Calculated properties

Task: estimate the r²SCAN result for CaAg4Al4 (space group I4/m, tetragonal).
Answer: reflection dip wavelength λ_dip 460 nm and reflectivity at the bottom of the spectral dip 59 %

Task: estimate the r²SCAN result for V6CrMn2 (space group C2/m).
Answer: N(EF) 0.93 per eV per atom